DFT results

pseudomorphic Si0.5Ge0.5 on Si(001), Si atom (bonded to 2 Si at 2.38 Å and 1 Ge at 2.56 Å; 2.0 Å from the defect's centre; 0.7 Å into the Si from the interface) at a Si vacancy (charge -1; spin moment 1 μB; 0.7 Å into the Si0.5Ge0.5 from the interface) in a stack | PBEsol ΔSCF on HSE06 geometries (remark: atoms' shifts narrowly missed their lab check; one small model of the interface; includes a move of the unpaired electrons, which photoemission may not show; the frozen core made Si's shifts 12% too large in test molecules; includes this model's interface dipole) | final-state (screening) part of the Si 2p shift (relative to the mean line inside the Si0.5Ge0.5 without the defect): -0.37 eV
amorphous GaZnO_x (Ga/Zn = 1/2), O atom (neighbours Ga at 1.88 Å (which has 4 O), Ga at 1.88 Å (4 O), Zn at 1.95 Å (4 O)), sample 5, generated by quenching, no defect introduced, smeared by 1 eV, energy axis anchored to the peak position measured for ZnO | r²SCAN with a full core hole (remark: not checked against measurements; a learned potential made the glass) | peak cross-section of the O K-edge absorption (1st of 4 peaks): 1.40 Mb | peak cross-section of the O K-edge absorption (2nd of 4 peaks): 0.70 Mb | peak cross-section of the O K-edge absorption (3rd of 4 peaks): 0.69 Mb | peak cross-section of the O K-edge absorption (4th of 4 peaks): 0.55 Mb
B20 RuSi, platinum at an interstitial site (Pt_i) | DD-RSH-CAM (remark: an unsure finite-size correction; a lower state may be missing; spin-orbit coupling matters here, and is left out; less sure for a partly filled d or f shell; a charge may not be stable; this method missed its lab check) | transition level above valence band (+1/0): 0.03 eV | transition level below conduction band (+1/0): 0.44 eV | transition level above valence band (0/-1): 0.18 eV | transition level below conduction band (0/-1): 0.28 eV | transition level above valence band (-1/-2): 0.29 eV | transition level below conduction band (-1/-2): 0.18 eV
Be_Ru in a-Ru50Ta50, average over sites | PBEsol on r²SCAN geometries (remark: not checked against measurements; a learned potential made the glass; only 2 sites gave a value) | substitution energy (against bulk Be and bulk Ru): -0.14 eV
TiO2 (I4_1/amd, tetragonal), (110) cleavage, anatase structure, cut between atomic planes 1.34 Å apart, with Ti and O outermost on both sides | DFT (r2SCAN) (remark: on a k-mesh that may miss the band edges) | theoretical band gap (at a rigid opening of 1.05 Å): 1.95 eV | theoretical band gap (at a rigid opening of 1.4 Å): 1.89 eV | theoretical band gap (at a rigid opening of 1.9 Å): 1.84 eV | theoretical band gap (at a rigid opening of 2.6 Å): 1.81 eV | theoretical band gap (at a rigid opening of 3.6 Å): 1.79 eV
aqueous conversion of [Fe(C2H7NO)(OH)(H2O)2]⁺ (distorted trigonal bipyramidal, quintet, ligand bound by 1 alcohol OH and 1 amine N, protonated at coordinated alcohol O) to [Fe(C2H7NO)(OH)(H2O)3]⁺ (trigonal bipyramidal, quintet, ligand bound by 1 amine N, protonated at alcohol O), balanced by liquid water; ligand, in any protonation state: ethanolamine | LC-ωPBE-D3(BJ)/SMD//B3LYP-D4 with no outer waters (remark: not checked against measurements) | standard Gibbs energy change at 25 °C: 16.8 kJ/mol
gas-phase Pt(CH2CHCH2)2 + Si2H6 ligand-exchange product complex before dissociation into PtH(CH2CHCH2) and CH2CHCH2SiH2SiH3, singlet state | ωB97X-D3(BJ) | C-Si Mayer bond order (additional bond between the two reactants): 0.17 | total Hirshfeld charge on the first reactant's atoms: 0.12 e
PtAl2 (Fm-3m), Co on Al's site, rich limits set by the pure elements or spontaneous vacancies, ignoring other compounds | DFT (r2SCAN) (remark: not checked against measurements) | solution energy (Pt-rich, Co from bulk Co): 0.38 eV | solution energy (Al-rich, Co from bulk Co): 1.83 eV
monoclinic ZrO2 (P2_1/c, monoclinic), lanthanum incorporated on the zirconium sublattice complexed with yttrium incorporated on the zirconium sublattice (La_Zr–Y_Zr), most stable configuration of each charge state | DFT (r2SCAN) (remark: the pair may not be bound; its two charges lie on unlike sites or axes; not checked against measurements) | transition level above valence band (0/-2): 0.32 eV | pressure coefficient of the transition level's height above the valence band (0/-2): 10 meV/GPa | pressure coefficient of the transition level's depth below the conduction band (0/-2): -9 meV/GPa
aqueous Si–Br bond cleavage in SiH3-Br by H2O with the assistance of HF, 1 M etchant, 3 more waters treated explicitly, associative channel | LC-ωPBE-D3(BJ)/SMD//B3LYP-D4 (remark: this method missed its lab check; another of the molecules may react from a side branch more easily; another path, with a much lower barrier, may be taken instead; rough, as its top isn't a saddle) | Gibbs energy barrier at 25 °C (largest rise from the reactants or any minimum reached first): 29.6 kJ/mol | log10 of the Eyring rate per bond in s⁻¹ (25 °C, 1 mol/L of etchant): 7.6
fluorinated wurtzite ZnO(10-10) (F coverage 11.9 nm⁻²), C atom (in C5H7O2; bonded to H and 2 C) of reacted acetylacetone (enol) (split into C5H7O2 (on Zn) and H (on O)), adsorbed at an areal density of 0.75/nm² | PBEsol ΔSCF on r²SCAN+rVV10 geometries (remark: not checked against measurements; the surface is metastable, as it has a lower form; other products may be lower) | core-level C 1s binding-energy shift (relative to C bonded to H and 2 C in gaseous Hacac): 0.15 eV
CH3CHCH2 adsorbed on the Al-terminated NiAl(100) surface | optB88-vdW//rev-vdW-DF2 (remark: the same calculation in rev-vdW-DF2 missed its lab check on binding energies) | harmonic free energy of adsorption at 10 Pa (200 °C): -0.48 eV | harmonic free energy of adsorption at 10 Pa (300 °C): -0.21 eV | harmonic free energy of adsorption at 10 Pa (400 °C): 0.05 eV
alpha-Al2O3 (R-3c, rhombohedral), manganese incorporated on the aluminum sublattice (Mn_Al), charge -1, spin 5/2, about C3 symmetry, nucleus: Al with 6 O at 1.85 to 1.99 Å, 3.41 Å from the atom with the most spin, mean of 3 alike | r²SCAN on HSE06 geometries | quadrupole coupling eQVzz/h of ²⁷Al: -5.22 MHz | net spin on the atom (in its Voronoi cell): 0.003 electrons
the reaction CuH* → Cu* + H* on Al/Cu-terminated η2-CuAl(001) (axes b < c < a) | harmonic transition-state theory on optB88-vdW//rev-vdW-DF2 (remark: the same calculation in rev-vdW-DF2 missed its lab check on barriers) | log10 of the forward rate constant in s⁻¹ (200 °C): 3.0 | log10 of the forward rate constant in s⁻¹ (300 °C): 4.8 | log10 of the forward rate constant in s⁻¹ (400 °C): 6.1 | log10 of the backward rate constant in s⁻¹ (300 °C, per site at unit coverages): 8.5
silicon and tin co-doped tetragonal-phase ZrO2 (P42/nmc), at 3.12% and 3.12% of cation sites, respectively, zero stress, one Zr30SiSnO64 special quasirandom structure (SQS) | r²SCAN+rVV10 | volume per cation site: 33.54 Å³
Al-doped GaAs (F-43m, 3.4×10²⁰ cm⁻³, 1.56% of Ga sites substituted), regularly spaced neutral dopants, constrained to the pristine r2SCAN cell, no SO coupling | LAK on r²SCAN geometries (remark: not checked against measurements) | theoretical band gap of the undoped host: 1.416 eV | theoretical gap between the doped cell's filled and empty bands (at the sampled k-points): 1.437 eV
wurtzite AlN (P6_3mc, hexagonal), sulfur incorporated on the nitrogen sublattice complexed with a vacancy on the nitrogen sublattice (S_N–V_N), charge -1, spin 1/2, about C1 symmetry, nucleus: Al with 3 N at 1.94 to 1.97 Å, with the most spin | hybrid DFT (HSE06) | quadrupole coupling eQVzz/h of ²⁷Al: -5.34 MHz | field-gradient asymmetry η: 0.38 | net spin on the atom (in its Voronoi cell): 0.192 electrons | net s spin on the atom (in its PAW sphere): 0.038 electrons | net p spin on the atom (in its PAW sphere): 0.041 electrons | net d spin on the atom (in its PAW sphere): 0.004 electrons
β-phase Ga2O3 (010) facet with a hydroxyl layer of 5.8 terminally bound and 5.8 bridge-bonded OH per nm², surface Ga atom (bonded to 5 O, and to Cl of the adsorbate; 1.7 Å below the adsorbate-free surface's top heavy atom) beside reacted HCl (split into Cl (on Ga) and H (on O)), adsorbed at an areal density of 0.73/nm² | r²SCAN ΔSCF on r²SCAN+rVV10 geometries (remark: its lab check passed, but had no case like this; other products may be lower) | core-level Ga 2p3/2 binding-energy shift (relative to the substrate's own line): 0.00 eV | initial-state part of the Ga 2p3/2 shift (relative to the substrate's own line): -0.12 eV | final-state (screening) part of the Ga 2p3/2 shift (relative to the substrate's own line): 0.12 eV
a Wulff-shaped particle of non-polar orthorhombic (Pbcn) Hf0.5Zr0.5O2, with water at a chemical potential of -1.0 eV from a free molecule's energy at 0 K, from bulk and surface energies alone | one-shot HSE06 on r²SCAN+rVV10 orbitals and geometries (remark: the same calculation in r2SCAN+rVV10 missed its lab check; rough under about 2 nm) | equivalent sphere diameter below which it is more stable than the monoclinic (P21/c) phase (at that phase's density): 0.70 nm
amorphous In2O3, In atom (with a share of the trapped electrons; neighbours O at 2.08, 2.08, 2.19 and 2.25 Å; nearest metal In at 2.88 Å; 1.7 Å from the defect) at an O vacancy (charge 0; the missing O was bonded to 4 In; nearest metals In at 1.7 Å, In at 2.2 Å, In at 2.3 Å, In at 2.6 Å and In at 3.8 Å) | LAK on r²SCAN geometries (remark: such values missed their lab check, which had only other elements; a learned potential made the glass; it may ionize in a larger cell; includes a lasting rearrangement of the glass; the sign means little, as η is near 1) | quadrupole coupling C_Q of ¹¹⁵In: -181 MHz | field-gradient asymmetry η: 0.92
clean MgO(100), ordered monolayer of the alcohol C10H5F17O (R-OH → RO* + H*, R = 1H,1H,2H,2H-perfluorodecyl, H* on a surface anion) | rev-vdW-DF2 (remark: not checked against measurements; a small difference, which magnifies errors; at one density or more, protons moved, so the layer isn't quite the equation's product) | reaction energy per added molecule (on going from 2.84 to 3.25 per nm², negative if favourable): -2.6 eV | reaction energy per added molecule (on going from 3.25 to 3.79 per nm², negative if favourable): -0.8 eV
amorphous SiOCN network in which 11% of the atoms are hydrogen (simulation cell Si40O40N18C10H14), reaction Si-N + HBr → Si-Br + H-N of one molecule with one Si-N bond, typical-bond average, N = 3 | rev-vdW-DF2 on r²SCAN+rVV10 geometries (remark: barely checked against measurements; the glass is a bond-switching model; probably about 0.2 eV too low, to judge by coupled cluster on molecules; many such bonds gave no path; at some sites the attacked bond doesn't fully break) | transition-state energy (relative to the free gas and the empty glass): 1.66 eV | activation barrier (from the molecule's lowest state beside the bond): 2.14 eV
RhAl (Pm-3m, cubic), platinum diffusing by the vacancy mechanism, substitutional on the Rh site, paired with V_Rh | RPBE on r²SCAN geometries (remark: the same calculation in r2SCAN missed its lab check; an upper bound) | activation energy of diffusion at a fixed vacancy concentration: 3.01 eV
the reaction Rh(acac)(cod)* + O* → Rh(cod)* + CH3C(O)2CHC(CH3)O* on Rh(100), acac: acetylacetonate, cod: 1,5-cyclooctadiene | RPBE//rev-vdW-DF2 (remark: only an estimate, as no saddle converged) | activation barrier from the separately adsorbed reactants: 0.36 eV
a single Cr adatom at a B step (with a triangular microfacet) of Ir(111) | transition-state theory on RPBE with r²SCAN+rVV10's prefactor (remark: the same calculation in r2SCAN+rVV10 missed its lab check on barriers) | rate per path of hopping on the terrace (25 °C): 2.7e+09 s⁻¹ | rate per path of hopping on the terrace (100 °C): 1e+10 s⁻¹ | rate per path of hopping on the terrace (250 °C): 5e+10 s⁻¹ | rate per path of hopping on the terrace (400 °C): 1.2e+11 s⁻¹
bare β-Si3N4(0001), band of the symmetric Si-C stretch of CH3 bonded to Si (one mode per cell) at the reacting site after the step SiMe3(NMe2) → SiMe3* + NMe2*, 1.5 nm² cell | r²SCAN+rVV10 (remark: such values missed their lab check in r2SCAN+rVV10; the product may have lower forms) | harmonic wavenumber: 690 cm-1
diamond cubic Si, platinum on a lattice site complexed with tellurium on a lattice site (Pt_Si–Te_Si), charge +1, spin 1/2, about Cs symmetry, nucleus: Si with 4 Si at 2.35 to 2.37 Å, 3.88 Å from the atom with the most spin, mean of 2 alike | PBEsol on HSE06 geometries (remark: the isotropic part lacks core polarization) | isotropic ²⁹Si hyperfine coupling a: -25.3 MHz | axial ²⁹Si hyperfine coupling b (A∥ = a + 2b): -4.09 MHz
monolayer boron phosphide on a polar monolayer of CuInP2Se6, 2×2 on 1×1 cells, the polar layer strained to fit, as the polar layer's dipole switches from away from boron phosphide to toward it | HSE06-D3(BJ) on r²SCAN+rVV10 geometries (remark: not checked against measurements; probably too large, from the D3 term) | change in energy: -2.74 meV/Å²
periodic bulk crystal of LaCl3 (P63/m), etch reaction LaCl3(s) + 2 PEt3(g) → LaCl3(PEt3)2(g) | ωB97M-V//r²SCAN+rVV10 (remark: only r2SCAN+rVV10 has a lab check's verdict) | overall reaction energy per atom removed: 1.40 eV
amorphous InGaZnO4 (cooled at 3 K/ps), O atom (bonded to 1 In, 1 Ga and 2 Zn; 3.83 Å from the defect) at interstitial H (charge -1; as a hydroxyl; nearest metals Ga at 2.4 Å, Ga at 2.4 Å, Zn at 2.6 Å, Ga at 3.2 Å and Ga at 3.3 Å) | HSE06 on r²SCAN geometries (remark: such values missed their lab check; a learned potential made the glass; it may ionize in a larger cell; metals trap two of the electrons, and in HSE06 such forms are almost never as stable as charge +1; the sign means little, as η is near 1) | quadrupole coupling C_Q of ¹⁷O: 1.54 MHz
Si–Si cleavage step in silicon wet etching by aqueous HF2⁻ with NH4⁺ (cluster model Si(SiH3)3-SiH3), adduct-free direct pathway, 1 M etchant as a preformed complex, 3 added explicit waters | r²SCAN-D4/SMD//B3LYP-D4 (remark: this method missed its lab check) | Gibbs energy of the reactant complex relative to the separated reactants (25 °C): 32.9 kJ/mol | Gibbs energy of the transition state relative to the separated reactants (Si-F forms, Si-Si breaks and H transfer, 25 °C): 143.4 kJ/mol | Gibbs energy of the product complex relative to the separated reactants (25 °C): -10.2 kJ/mol
Ge(110), with one H on each top Ge atom, etch step (*Ge)(*GeH)2Ge• + CF4(g) → (*Ge)(*GeH)2GeF + CF3(g) (the dangling bond taking F from CF4), 1.36 nm² cell | r²SCAN+rVV10 | length of the new Ge-F bond in the product: 1.78 Å